Formula  Space group  Method  Result
RbKZnO₂  I4mm  DFT (r2SCAN)  mean electron mass 0.60 electron masses
SnBr₃  C2/m  r²SCAN+D3(BJ)  density 3.738 g/cm³; mean distance to the nearest neighbour 2.467 Å; lattice constant a 6.871 Å; lattice constant b 11.91 Å; lattice constant c 8.101 Å; β of the conventional cell 106.1 °